DFT results

| crystal | symmetry | theory | remark | highest optical phonon frequency at Γ [cm^-1] |
|---|---|---|---|---|
| Na3Hg2In3Te8 | P-4 | SevenNet-l3i5 (machine-learned potential) | without LO-TO splitting | 174 |
| Ag2LaZn | R-3m | GGA-PBEsol | without LO-TO splitting | 161 |